First-principles data

Q: What does r2SCAN meta-GGA give for Sr3MoN4 (C2/c)?
A: The r2SCAN-BTE phonon thermal conductivity at 300 K, maximised over all directions is 2.08 W/m-K.

Q: What does HSE06 hybrid DFT give for Ca2FePdO6 (P21/c)?
A: The highest magnetic moment on any atom is 3.30 μ_B and the Js is 0.00 T.

Q: What does G0W0@r²SCAN give for Na5AsSe4Br2 (Amm2) (gap: G0W0, wavelength: 589, thickness: 500)?
A: The calculated Eg (G0W0, target gap for shifting the spectrum) is 3.14 eV.

Q: What does r2SCAN meta-GGA give for Li6MgAl2 (Pnnm)?
A: The bulk elastic modulus is 28 GPa.